First-principles data

PET-MAD-S 1.6 (machine-learned potential) run on Cu4Ga4SeSTe6 [Pm] finished: ΔH_f = -0.15 eV/atom
LDA run on Br6Cs2KV [Fm-3m] finished: magnetization M = 0.20 Bohr magnetons per atom
rMS-RPBEl run on CaCoGe [P4/nmm], at 6 GPa finished: density of states within about 0.2 eV of the Fermi energy = 0.547 states/eV per atom
GGA-PBEsol run on Br2ClHNa4 [P2/m] finished: calculated bandgap energy = 3.77 eV
HSE06 run on MgPtNiIn [F-43m], +1% uniaxial strain along [111] finished: density of states within about 0.2 eV of the Fermi energy = 0.366 states/eV per atom, mean Fermi speed = 9.458 10⁵ m/s
PBEsol+DMFT run on D019 SnTi3, -0.75% axial strain in the [0001] direction finished: largest long-lived d-shell local moment in the paramagnetic state = 0.254 Bohr magnetons, largest instantaneous d-shell magnetic moment = 1.692 Bohr magnetons, mass enhancement m*/m = 1.298
r²SCAN run on BaO6PbTi2 [Pmm2] finished: atomic volume = 12.8 Å^3/atom
r²SCAN run on PbCdSe2 [C2/m] finished: calculated E_g^dir = 1.466 eV